Relaxed structures from a DFT study of Zn at the coincidence interface of W(001) with TiN(001)

They can include metastable forms and reference structures, such as a clean host or a free molecule. Learned potentials proposed many of the starting structures, and made any amorphous part.

A periodic cell (N36Ti36W70Zn), relaxed in r2SCAN with the first 26 atoms held:
143
Lattice="6.3378 6.3378 0 -6.3378 6.3378 0 -0.3245 -0.1591 23.2528" pbc="T T T"
N -2.118 2.062 18.87
N -2.119 6.201 18.91
Ti 0.068 2.067 19.05
Ti -2.116 4.141 18.964
Ti 2.026 4.206 18.97
Ti -4.272 6.193 19.004
Ti 0.036 6.19 19.003
Ti 2.041 8.398 19.037
Ti 0.068 10.536 18.996
N -4.201 4.13 19.093
N -0.037 4.132 19.072
Ti 4.22 6.175 19.131
N -6.37 6.317 19.1
N 2.133 6.314 19.102
N -4.193 8.297 19.132
N -0.04 8.288 19.119
Ti -2.117 8.389 19.137
N -2.12 10.441 19.359
W -0.519 0.673 21.23
W -3.765 3.986 21.232
W -0.496 3.985 21.228
W 2.596 7.008 21.234
W -3.68 7.329 21.275
W -0.574 7.338 21.261
W 2.849 3.907 21.353
W -0.785 10.265 21.368
W -0.202 1.028 1.127
W -3.364 4.189 1.12
W -0.215 4.188 1.12
W -3.385 7.34 1.142
W -0.193 7.342 1.138
W 2.961 7.368 1.129
W 2.949 4.193 1.154
W -0.191 10.534 1.152
W -1.781 2.631 2.685
W 1.381 2.625 2.704
W -4.948 5.797 2.708
W -1.78 5.79 2.684
W 1.387 5.796 2.697
W 4.557 5.806 2.722
W -1.781 8.965 2.734
W 1.397 8.967 2.703
W -0.189 1.067 4.284
W -3.354 4.24 4.288
W -0.188 4.233 4.29
W 2.98 4.24 4.296
W -3.357 7.406 4.297
W -0.186 7.409 4.292
W 2.981 7.411 4.292
W -0.187 10.579 4.29
W -1.761 5.847 5.841
W 1.404 5.848 5.848
W -1.763 2.675 5.872
W 1.407 2.674 5.876
W -4.933 5.853 5.891
W 4.571 5.852 5.893
W -1.764 9.023 5.884
W 1.405 9.023 5.874
W -0.168 1.112 7.445
W -3.33 4.29 7.445
W 2.989 4.29 7.447
W -0.168 7.468 7.442
W -0.173 10.644 7.428
W -0.166 4.275 7.454
W -3.333 7.453 7.468
W 2.99 7.454 7.463
W -1.726 5.872 8.969
W 1.415 5.864 8.992
W -1.76 9.126 9.042
W 1.428 9.124 9.037
W -1.727 2.724 9.069
W 1.409 2.72 9.082
W -4.897 5.905 9.094
W 4.574 5.918 9.093
Zn -0.168 7.457 10.298
W -0.16 1.251 10.543
W -0.154 10.657 10.515
W -3.054 4.388 10.568
W 2.828 4.369 10.565
W -3.143 7.45 10.579
W 2.83 7.535 10.563
N -0.053 1.906 12.592
N -2.199 4.092 12.554
Ti -0.033 4.103 12.622
N 2.12 4.085 12.607
N 2.116 8.206 12.632
Ti -2.106 2.014 12.675
Ti -2.069 6.144 12.7
Ti 2.025 6.133 12.726
N -0.03 6.16 12.735
N -2.195 8.218 12.651
Ti -4.34 8.354 12.719
N -0.046 10.38 12.657
Ti -6.364 6.118 12.811
N 4.232 6.147 12.847
N -4.261 6.193 12.753
Ti -0.026 8.254 12.771
Ti -2.088 10.332 12.754
Ti 1.991 10.32 12.768
Ti -2.152 4.083 14.732
N -0.024 4.074 14.724
N -2.135 1.973 14.78
Ti -0.033 1.965 14.755
N -4.253 4.071 14.819
Ti 2.105 4.083 14.789
Ti -4.215 6.204 14.78
N -2.131 6.181 14.791
Ti -0.024 6.183 14.819
N 2.083 6.184 14.834
Ti 4.175 6.206 14.789
N -4.258 8.31 14.822
Ti -2.167 8.274 14.772
N -0.029 8.293 14.818
Ti 2.115 8.275 14.776
Ti -0.041 10.401 14.837
N -6.363 6.193 14.855
N -2.141 10.404 14.854
N -0.003 1.997 16.913
Ti -4.228 4.093 16.913
N -2.126 4.107 16.877
Ti -0.026 4.089 16.886
N 2.098 4.105 16.915
N -4.244 6.221 16.923
N -0.012 6.217 16.925
Ti -2.131 6.271 16.948
N 2.088 8.329 16.922
N -0.021 10.44 16.943
Ti -2.119 1.96 16.962
Ti 2.132 6.245 16.972
N 4.214 6.2 16.977
Ti -6.381 6.251 16.963
Ti -4.208 8.33 16.971
N -2.129 8.346 16.96
Ti -0.053 8.319 16.95
Ti -2.132 10.428 17.02
W -2.121 2.412 22.724
W -2.119 5.592 22.725
W 1.032 5.58 22.75
W 1.03 2.423 22.765
W -5.276 5.583 22.756
W 4.212 5.616 22.837
W 1.061 8.762 22.764
W -2.122 8.729 22.905

A periodic cell (N36Ti36W70Zn), relaxed in r2SCAN with the first 26 atoms held:
143
Lattice="6.3378 6.3378 0 -6.3378 6.3378 0 -0.3245 -0.1591 23.2528" pbc="T T T"
N -2.118 2.062 18.87
N -2.119 6.201 18.91
Ti 0.068 2.067 19.05
Ti -2.116 4.141 18.964
Ti 2.026 4.206 18.97
Ti -4.272 6.193 19.004
Ti 0.036 6.19 19.003
Ti 2.041 8.398 19.037
Ti 0.068 10.536 18.996
N -4.201 4.13 19.093
N -0.037 4.132 19.072
Ti 4.22 6.175 19.131
N -6.37 6.317 19.1
N 2.133 6.314 19.102
N -4.193 8.297 19.132
N -0.04 8.288 19.119
Ti -2.117 8.389 19.137
N -2.12 10.441 19.359
W -0.519 0.673 21.23
W -3.765 3.986 21.232
W -0.496 3.985 21.228
W 2.596 7.008 21.234
W -3.68 7.329 21.275
W -0.574 7.338 21.261
W 2.849 3.907 21.353
W -0.785 10.265 21.368
W -0.218 0.981 1.128
W -3.38 4.14 1.12
W -0.231 4.14 1.118
W -3.399 7.291 1.138
W -0.209 7.294 1.137
W 2.943 7.32 1.131
W 2.934 4.145 1.152
W -0.208 10.483 1.155
W -1.805 2.561 2.68
W 1.358 2.557 2.71
W -4.972 5.727 2.704
W -1.805 5.721 2.685
W 1.362 5.728 2.699
W 4.532 5.735 2.724
W -1.806 8.893 2.736
W 1.37 8.896 2.704
W -0.221 0.976 4.281
W -3.389 4.146 4.284
W -0.217 4.143 4.279
W 2.949 4.145 4.29
W -3.392 7.312 4.287
W -0.219 7.315 4.289
W 2.948 7.317 4.299
W -0.22 10.483 4.298
W -1.799 2.56 5.85
W -1.799 5.731 5.849
W 1.38 2.551 5.893
W -4.979 5.726 5.878
W 1.371 5.731 5.862
W 4.531 5.733 5.895
W -1.8 8.904 5.897
W 1.363 8.901 5.882
W -0.228 0.976 7.43
W -3.393 4.137 7.44
W -0.216 4.165 7.415
W 2.953 4.159 7.442
W -3.367 7.287 7.433
W -0.202 7.327 7.445
W -0.231 10.49 7.448
W 2.942 7.325 7.476
W -1.767 2.581 8.997
Zn 1.368 2.568 8.987
W -1.765 5.706 8.97
W 1.364 5.711 9.048
W -4.978 5.762 9.061
W 4.518 5.755 9.117
W -1.854 8.884 9.082
W 1.334 8.945 9.082
W -0.256 1.145 10.55
W 2.869 4.14 10.549
W -0.25 10.531 10.543
W -3.052 4.185 10.551
W -0.273 7.083 10.557
W -3.387 7.171 10.56
W 2.876 7.48 10.565
N -0.025 1.975 12.548
N -2.184 4.125 12.527
Ti -0.033 4.131 12.622
N 2.129 4.112 12.594
N -0.039 6.284 12.557
Ti -2.086 2.036 12.664
Ti -2.096 6.202 12.697
Ti 2.05 6.169 12.68
N -4.193 6.309 12.678
N 2.153 8.278 12.67
Ti -4.298 8.407 12.711
N -0.022 10.463 12.69
Ti -4.314 4.103 12.78
Ti -6.338 6.175 12.78
N -2.107 8.375 12.828
Ti 0.021 8.415 12.782
Ti -2.076 10.466 12.797
N 4.241 6.19 12.878
Ti -0.016 2.01 14.742
Ti -2.136 4.126 14.723
N -0.013 4.126 14.698
Ti -0.015 6.243 14.744
N -2.117 2.026 14.781
N -4.233 4.125 14.813
Ti 2.11 4.131 14.807
N -2.117 6.229 14.794
N 2.092 6.233 14.82
Ti -4.193 6.269 14.788
Ti 4.187 6.272 14.805
Ti -2.15 8.317 14.798
N -0.007 8.346 14.845
Ti 2.144 8.314 14.775
N -4.243 8.36 14.827
N -6.344 6.249 14.853
N -2.126 10.461 14.887
Ti -0.02 10.466 14.856
N 0.004 2.023 16.91
Ti -4.218 4.117 16.903
N -2.118 4.129 16.875
Ti -0.024 4.118 16.862
N 2.103 4.13 16.917
N -4.233 6.247 16.916
N -0.004 6.241 16.897
Ti -2.114 6.29 16.949
N 2.096 8.354 16.921
N -0.01 10.467 16.948
Ti -2.111 1.984 16.966
N 4.22 6.224 16.98
Ti -6.372 6.278 16.967
Ti 2.128 6.267 16.972
Ti -0.042 8.343 16.975
Ti -4.204 8.355 16.981
N -2.119 8.373 16.984
Ti -2.124 10.455 17.023
W -2.13 2.388 22.719
W -2.128 5.567 22.726
W 1.026 5.555 22.747
W 1.021 2.396 22.765
W -5.288 5.553 22.753
W 4.203 5.593 22.841
W 1.056 8.737 22.764
W -2.13 8.706 22.902

A slab (N36Ti36W71Zn), relaxed in r2SCAN with the first 26 atoms held:
144
Lattice="6.3378 6.3378 0 -6.3378 6.3378 0 0 0 34.14" pbc="T T F"
N 4.22 8.4 12.74
Ti -2.116 4.141 12.835
Ti 2.026 4.206 12.84
N -2.119 6.201 12.781
Ti 0.068 2.067 12.921
N -0.037 4.132 12.942
Ti -4.272 6.193 12.874
Ti 0.036 6.19 12.873
Ti 2.041 8.398 12.907
Ti 0.068 10.536 12.866
Ti 4.22 6.175 13.001
N 2.133 6.314 12.973
N 6.306 6.317 12.971
N -4.193 8.297 13.003
N -0.04 8.288 12.989
Ti -2.117 8.389 13.007
N 2.137 10.468 12.963
N -2.12 10.441 13.229
W -0.519 0.673 15.1
W -3.765 3.986 15.102
W -0.496 3.985 15.098
W 2.596 7.008 15.104
W -3.68 7.329 15.145
W -0.574 7.338 15.132
W 2.849 3.907 15.223
W -0.785 10.265 15.238
N -0.005 2.019 6.5
N -2.118 4.13 6.495
N 2.116 4.128 6.529
N -4.227 6.247 6.506
N -0.007 6.248 6.504
N 4.221 6.244 6.501
N -2.117 8.356 6.508
N 2.109 8.357 6.502
N -0.012 10.467 6.529
Ti 4.221 8.356 6.644
Ti -0.005 4.13 6.667
Ti -2.118 6.245 6.652
Ti 2.112 6.244 6.678
Ti -4.226 8.355 6.68
Ti -0.008 8.356 6.681
Ti -2.116 10.469 6.69
Ti 2.109 10.469 6.669
Ti -0.008 12.582 6.679
N -2.118 6.246 8.644
N 4.221 8.355 8.639
Ti 0.003 2.018 8.665
Ti -2.117 4.134 8.656
N -0.005 4.129 8.655
Ti 2.105 4.136 8.713
Ti -4.238 6.241 8.677
Ti 0.003 6.241 8.674
N 2.113 6.247 8.68
Ti 4.221 6.242 8.659
N -4.226 8.359 8.685
Ti -2.117 8.358 8.667
N -0.008 8.359 8.685
Ti 2.101 8.357 8.668
N -2.117 10.47 8.699
Ti -0.002 10.474 8.714
N 2.108 10.468 8.659
N -0.009 12.584 8.683
Ti -0.018 4.121 10.746
N 0.007 2.023 10.804
N -2.119 4.132 10.767
N 2.115 4.132 10.808
N -4.233 6.245 10.794
N -0.003 6.246 10.791
N 4.22 6.23 10.835
Ti -2.117 6.288 10.802
Ti 2.136 6.277 10.796
Ti -4.197 8.348 10.82
Ti -0.041 8.347 10.816
Ti 4.224 8.324 10.817
N -2.118 8.374 10.847
N 2.097 8.361 10.803
Ti -2.115 10.46 10.844
N -0.011 10.47 10.819
Ti 2.116 10.46 10.755
Ti -0.033 12.614 10.8
W -2.131 2.385 16.592
W 1.019 2.395 16.636
W -5.287 5.552 16.622
W -2.129 5.564 16.599
W 1.024 5.551 16.619
W 1.055 8.734 16.637
W 4.202 5.591 16.711
W -2.131 8.705 16.778
W -3.706 3.976 18.246
W -0.558 3.975 18.247
W -0.543 0.815 18.257
W 2.607 3.98 18.277
W -3.725 7.128 18.264
W -0.537 7.128 18.261
W 2.616 7.154 18.26
W -0.534 10.318 18.283
W -2.132 2.394 19.809
W 1.03 2.388 19.831
W -5.298 5.559 19.83
W -2.132 5.552 19.818
W 1.035 5.56 19.831
W 4.207 5.566 19.846
W 1.043 8.728 19.831
W -2.13 8.727 19.864
W -0.548 0.805 21.416
W -3.717 3.973 21.414
W -0.548 3.974 21.424
W 2.621 3.974 21.418
W -3.715 7.144 21.417
W -0.546 7.142 21.413
W 2.622 7.145 21.425
W -0.546 10.314 21.425
W -2.131 2.389 22.989
W 1.034 2.391 23.003
W -5.3 5.559 23.005
W -2.13 5.555 23
W 1.033 5.554 23.006
W 4.204 5.557 23.011
W -2.132 8.726 23.017
W 1.036 8.724 23.005
W -0.551 0.807 24.577
W -3.714 3.969 24.576
W -0.543 3.977 24.597
W 2.609 3.96 24.558
W -0.56 7.129 24.557
W 2.622 7.142 24.587
W -3.699 7.157 24.561
W -0.546 10.312 24.583
W -2.115 2.407 26.142
W 1.061 2.377 26.197
W 4.178 5.516 26.183
W -5.269 5.591 26.176
W -2.142 5.582 26.195
W 1.043 5.563 26.2
W -2.126 8.734 26.231
W 0.997 8.699 26.18
W 2.54 3.952 27.584
W 5.602 6.977 27.643
W -0.567 7.066 27.581
W -3.659 7.193 27.587
W 2.455 10.127 27.642
Zn -0.545 3.977 27.708
W 2.822 7.346 27.656
W -0.346 10.506 27.657

A slab (N36Ti36W70Zn), relaxed in r2SCAN with the first 26 atoms held:
143
Lattice="6.3378 6.3378 0 -6.3378 6.3378 0 0 0 34.14" pbc="T T F"
N 4.22 8.4 12.74
Ti -2.116 4.141 12.835
Ti 2.026 4.206 12.84
N -2.119 6.201 12.781
Ti 0.068 2.067 12.921
N -0.037 4.132 12.942
Ti -4.272 6.193 12.874
Ti 0.036 6.19 12.873
Ti 2.041 8.398 12.907
Ti 0.068 10.536 12.866
Ti 4.22 6.175 13.001
N 2.133 6.314 12.973
N 6.306 6.317 12.971
N -4.193 8.297 13.003
N -0.04 8.288 12.989
Ti -2.117 8.389 13.007
N 2.137 10.468 12.963
N -2.12 10.441 13.229
W -0.519 0.673 15.1
W -3.765 3.986 15.102
W -0.496 3.985 15.098
W 2.596 7.008 15.104
W -3.68 7.329 15.145
W -0.574 7.338 15.132
W 2.849 3.907 15.223
W -0.785 10.265 15.238
N -0.006 2.019 6.5
N -2.118 4.13 6.495
N 2.115 4.128 6.529
N -4.228 6.247 6.506
N -0.008 6.248 6.505
N 4.22 6.244 6.501
N -2.118 8.356 6.508
N 2.109 8.357 6.503
N -0.013 10.467 6.53
Ti 4.22 8.356 6.645
Ti -0.006 4.13 6.668
Ti -2.119 6.245 6.653
Ti 2.111 6.244 6.678
Ti -4.227 8.355 6.68
Ti -0.009 8.356 6.681
Ti -2.118 10.469 6.691
Ti 2.108 10.468 6.669
Ti -0.009 12.582 6.68
N -2.118 6.246 8.645
N 4.22 8.355 8.639
Ti 0.002 2.018 8.666
Ti -2.118 4.134 8.657
N -0.006 4.129 8.655
Ti 2.105 4.136 8.713
Ti -4.238 6.241 8.677
Ti 0.003 6.241 8.675
N 2.113 6.247 8.68
Ti 4.22 6.242 8.66
N -4.227 8.359 8.685
Ti -2.118 8.358 8.668
N -0.009 8.359 8.685
Ti 2.101 8.356 8.669
N -2.118 10.47 8.699
Ti -0.002 10.473 8.714
N 2.107 10.468 8.659
N -0.01 12.584 8.683
Ti -0.018 4.121 10.747
N 0.006 2.023 10.804
N -2.119 4.132 10.767
N 2.114 4.132 10.808
N -4.233 6.245 10.794
N -0.003 6.246 10.791
N 4.22 6.23 10.835
Ti -2.118 6.288 10.802
Ti 2.136 6.276 10.796
Ti -4.198 8.348 10.82
Ti -0.041 8.347 10.816
Ti 4.224 8.325 10.817
N -2.118 8.373 10.848
N 2.097 8.361 10.803
Ti -2.116 10.46 10.843
N -0.012 10.47 10.82
Ti 2.116 10.46 10.755
Ti -0.034 12.614 10.8
W -2.131 2.388 16.594
W 1.019 2.398 16.637
W -5.286 5.556 16.621
W -2.128 5.567 16.6
W 1.024 5.554 16.621
W 1.055 8.737 16.64
W 4.203 5.593 16.713
W -2.131 8.707 16.779
W -3.706 3.979 18.245
W -0.557 3.98 18.249
W -0.544 0.82 18.255
W 2.607 3.985 18.276
W -3.725 7.132 18.27
W -0.536 7.133 18.26
W 2.616 7.158 18.259
W -0.534 10.322 18.287
W -2.133 2.4 19.812
W 1.029 2.394 19.832
W -5.299 5.564 19.827
W -2.133 5.558 19.82
W 1.036 5.567 19.833
W 4.206 5.573 19.848
W 1.044 8.734 19.833
W -2.13 8.733 19.865
W -0.55 0.813 21.41
W -3.717 3.981 21.409
W -0.548 3.983 21.427
W 2.622 3.982 21.417
W -0.546 7.15 21.411
W -3.717 7.15 21.435
W 2.621 7.153 21.421
W -0.546 10.321 21.429
W -2.131 2.399 22.987
W 1.035 2.399 22.998
W -5.298 5.571 22.99
W -2.13 5.566 22.997
W 1.03 5.561 23.006
W 4.201 5.565 23.01
W -2.138 8.73 23.017
W 1.035 8.732 23.005
W -0.546 0.826 24.561
W -3.705 3.986 24.56
W -0.539 3.993 24.614
W 2.597 3.971 24.554
W -0.559 7.127 24.553
W 2.616 7.148 24.594
W -3.702 7.167 24.615
W -0.547 10.321 24.577
W -2.117 2.416 26.145
W -5.282 5.588 26.12
W 1.034 2.422 26.179
W 4.168 5.535 26.182
W -2.11 5.568 26.179
W 1.031 5.564 26.222
W 1.003 8.7 26.181
W -2.119 8.75 26.202
W -3.862 3.861 27.593
W 2.621 3.94 27.566
W 5.667 7.007 27.593
W -0.59 7.154 27.567
W 2.801 7.335 27.625
W -0.325 10.542 27.628
Zn -3.707 7.166 27.712

A slab (N36Ti36W70Zn), relaxed in r2SCAN with the first 26 atoms held:
143
Lattice="6.3378 6.3378 0 -6.3378 6.3378 0 0 0 34.14" pbc="T T F"
N 4.22 8.4 12.74
Ti -2.116 4.141 12.835
Ti 2.026 4.206 12.84
N -2.119 6.201 12.781
Ti 0.068 2.067 12.921
N -0.037 4.132 12.942
Ti -4.272 6.193 12.874
Ti 0.036 6.19 12.873
Ti 2.041 8.398 12.907
Ti 0.068 10.536 12.866
Ti 4.22 6.175 13.001
N 2.133 6.314 12.973
N 6.306 6.317 12.971
N -4.193 8.297 13.003
N -0.04 8.288 12.989
Ti -2.117 8.389 13.007
N 2.137 10.468 12.963
N -2.12 10.441 13.229
W -0.519 0.673 15.1
W -3.765 3.986 15.102
W -0.496 3.985 15.098
W 2.596 7.008 15.104
W -3.68 7.329 15.145
W -0.574 7.338 15.132
W 2.849 3.907 15.223
W -0.785 10.265 15.238
N -0.006 2.019 6.5
N -2.119 4.13 6.495
N 2.115 4.129 6.528
N -4.228 6.248 6.506
N -0.009 6.249 6.504
N 4.22 6.244 6.501
N -2.118 8.357 6.508
N 2.108 8.357 6.502
N -0.013 10.467 6.53
Ti 4.22 8.357 6.644
Ti -0.006 4.13 6.667
Ti -2.119 6.245 6.653
Ti 2.111 6.245 6.678
Ti -4.227 8.356 6.68
Ti -0.009 8.357 6.681
Ti -2.118 10.47 6.691
Ti 2.108 10.469 6.669
Ti -0.009 12.583 6.679
N -2.118 6.246 8.645
N 4.22 8.356 8.639
Ti 0.002 2.018 8.665
Ti -2.119 4.134 8.656
N -0.006 4.13 8.655
Ti 2.105 4.137 8.713
Ti -4.238 6.241 8.677
Ti 0.003 6.241 8.675
N 2.113 6.247 8.68
Ti 4.22 6.242 8.66
N -4.227 8.359 8.685
Ti -2.118 8.358 8.668
N -0.009 8.36 8.684
Ti 2.1 8.357 8.668
N -2.117 10.47 8.699
Ti -0.002 10.474 8.714
N 2.107 10.468 8.659
N -0.01 12.584 8.683
Ti -0.018 4.121 10.746
N 0.006 2.024 10.804
N -2.119 4.133 10.767
N 2.114 4.133 10.808
N -4.233 6.245 10.794
N -0.003 6.246 10.79
N 4.22 6.23 10.835
Ti -2.118 6.288 10.802
Ti 2.136 6.277 10.796
Ti -4.198 8.348 10.82
Ti -0.041 8.346 10.816
Ti 4.224 8.325 10.817
N -2.118 8.374 10.847
N 2.097 8.361 10.803
Ti -2.116 10.46 10.844
N -0.012 10.47 10.82
Ti 2.116 10.46 10.755
Ti -0.034 12.614 10.8
W -2.13 2.385 16.595
W 1.019 2.395 16.638
W -5.287 5.553 16.626
W -2.129 5.563 16.598
W 1.025 5.552 16.619
W 1.056 8.734 16.635
W 4.202 5.591 16.713
W -2.13 8.705 16.778
W -3.707 3.978 18.245
W -0.557 3.976 18.249
W -0.542 0.816 18.252
W 2.607 3.98 18.276
W -3.725 7.129 18.268
W -0.537 7.13 18.262
W 2.617 7.155 18.261
W -0.534 10.319 18.285
W -2.133 2.396 19.814
W 1.033 2.389 19.834
W -5.297 5.561 19.833
W -2.132 5.555 19.816
W 1.034 5.561 19.83
W 4.208 5.567 19.85
W 1.043 8.73 19.827
W -2.132 8.727 19.864
W -0.547 0.808 21.408
W -3.717 3.978 21.409
W -0.548 3.975 21.427
W 2.622 3.977 21.416
W -3.718 7.144 21.424
W -0.548 7.145 21.413
W 2.622 7.146 21.432
W -0.547 10.314 21.428
W -2.13 2.393 22.996
W 1.031 2.398 23.008
W -5.303 5.564 23.006
W -2.131 5.56 22.986
W 1.036 5.56 22.998
W 4.2 5.567 23.012
W -2.135 8.732 23.015
W 1.041 8.726 22.989
W -0.559 0.833 24.553
W -3.706 3.974 24.56
W -0.539 3.967 24.616
W 2.597 3.989 24.554
W -3.722 7.15 24.593
W -0.546 7.134 24.56
W 2.636 7.131 24.616
W -0.548 10.314 24.577
W -2.118 5.545 26.147
W 1.055 8.711 26.118
W -2.11 2.393 26.178
W 1.032 2.396 26.224
W 1.035 5.54 26.179
W 4.22 5.548 26.202
W -5.336 5.598 26.181
W -2.17 8.763 26.184
W -0.593 0.808 27.568
W 2.622 4.025 27.567
W -3.863 4.098 27.593
W -3.541 6.964 27.624
W -0.671 7.291 27.594
W -0.325 10.092 27.632
Zn 2.631 7.135 27.713

A slab (N36Ti36W71Zn), relaxed in r2SCAN with the first 26 atoms held:
144
Lattice="6.3378 6.3378 0 -6.3378 6.3378 0 0 0 34.14" pbc="T T F"
N 4.22 8.4 12.74
Ti -2.116 4.141 12.835
Ti 2.026 4.206 12.84
N -2.119 6.201 12.781
Ti 0.068 2.067 12.921
N -0.037 4.132 12.942
Ti -4.272 6.193 12.874
Ti 0.036 6.19 12.873
Ti 2.041 8.398 12.907
Ti 0.068 10.536 12.866
Ti 4.22 6.175 13.001
N 2.133 6.314 12.973
N 6.306 6.317 12.971
N -4.193 8.297 13.003
N -0.04 8.288 12.989
Ti -2.117 8.389 13.007
N 2.137 10.468 12.963
N -2.12 10.441 13.229
W -0.519 0.673 15.1
W -3.765 3.986 15.102
W -0.496 3.985 15.098
W 2.596 7.008 15.104
W -3.68 7.329 15.145
W -0.574 7.338 15.132
W 2.849 3.907 15.223
W -0.785 10.265 15.238
Zn 0.12 4.34 3.733
N -0.007 2.011 6.506
N -2.126 4.13 6.501
N 2.124 4.128 6.536
N -4.228 6.247 6.507
N 4.22 6.244 6.501
N -0.009 6.259 6.512
N -2.117 8.357 6.508
N 2.108 8.358 6.503
N -0.012 10.467 6.534
Ti -0.006 4.128 6.64
Ti 4.219 8.356 6.643
Ti -2.12 6.246 6.651
Ti 2.113 6.245 6.676
Ti -4.226 8.355 6.678
Ti -0.008 8.357 6.682
Ti -2.118 10.47 6.692
Ti 2.108 10.469 6.671
Ti -0.009 12.584 6.681
N -2.119 6.246 8.644
N 4.22 8.356 8.638
Ti 0.001 2.023 8.663
Ti -2.113 4.134 8.654
N -0.006 4.129 8.653
Ti 2.1 4.137 8.709
Ti -4.239 6.241 8.677
Ti 0.002 6.235 8.671
N 2.113 6.247 8.679
Ti 4.221 6.241 8.661
N -4.227 8.359 8.684
Ti -2.117 8.359 8.669
N -0.009 8.359 8.685
Ti 2.1 8.357 8.669
N -2.118 10.47 8.7
Ti -0.002 10.475 8.717
N 2.109 10.468 8.66
N -0.01 12.585 8.684
N 0.007 2.024 10.804
N -2.119 4.133 10.768
Ti -0.018 4.121 10.751
N 2.115 4.133 10.808
N -4.233 6.246 10.794
N -0.003 6.246 10.79
N 4.22 6.23 10.835
Ti -2.117 6.288 10.802
Ti 2.135 6.276 10.796
Ti -4.198 8.349 10.82
Ti -0.041 8.347 10.817
Ti 4.224 8.325 10.817
N -2.118 8.373 10.847
N 2.097 8.361 10.804
Ti -2.116 10.46 10.845
N -0.012 10.47 10.819
Ti 2.116 10.46 10.756
Ti -0.033 12.615 10.801
W -2.131 2.386 16.593
W 1.019 2.396 16.637
W -5.287 5.554 16.623
W -2.129 5.565 16.6
W 1.024 5.552 16.62
W 1.055 8.735 16.638
W 4.203 5.592 16.712
W -2.13 8.706 16.778
W -3.706 3.977 18.247
W -0.558 3.976 18.247
W -0.543 0.816 18.257
W 2.607 3.981 18.277
W -3.725 7.129 18.267
W -0.537 7.13 18.261
W 2.616 7.155 18.261
W -0.534 10.319 18.284
W -2.132 2.395 19.811
W 1.03 2.39 19.831
W -5.298 5.56 19.831
W -2.132 5.554 19.819
W 1.036 5.562 19.833
W 4.207 5.568 19.848
W 1.043 8.73 19.832
W -2.131 8.728 19.865
W -0.549 0.808 21.415
W -3.716 3.974 21.414
W -0.548 3.976 21.421
W 2.621 3.976 21.418
W -3.716 7.145 21.419
W -0.547 7.143 21.412
W 2.621 7.147 21.426
W -0.546 10.315 21.423
W -2.13 2.393 22.988
W 1.032 2.395 22.999
W -5.299 5.562 23
W -2.127 5.555 22.997
W 1.032 5.556 23.007
W 4.202 5.561 23.008
W -2.134 8.727 23.013
W 1.038 8.725 23.002
W -0.552 0.819 24.573
W -3.705 3.971 24.572
W -0.541 3.982 24.613
W 2.6 3.964 24.556
W -0.558 7.123 24.555
W 2.62 7.143 24.597
W -3.697 7.162 24.574
W -0.548 10.313 24.571
W -2.112 2.413 26.148
W -5.271 5.592 26.146
W 1.054 2.394 26.198
W 4.172 5.52 26.17
W -2.128 5.577 26.198
W 1.028 5.552 26.218
W -2.132 8.73 26.214
W 0.997 8.696 26.167
W 2.609 3.948 27.572
W 5.628 6.956 27.63
W -0.573 7.137 27.571
W -3.692 7.162 27.584
W 2.812 7.339 27.644
W 2.432 10.156 27.629
W -0.338 10.519 27.64
